| Formula | Space group | Functional | Remark | Formation energy per atom [eV atom⁻¹] |
|---|---|---|---|---|
| orthorhombic Au3Cu2In intermetallic | Cmmm, No. 65 | DFT-HSE06 | doubtful: it includes the strain energy of another functional's geometry | -0.12 |
| hexagonal Hf3Zr3GaBi2 intermetallic | P-62m, No. 189 | vdW-DF3-opt2 | doubtful: it includes the strain energy of another functional's geometry | -0.42 |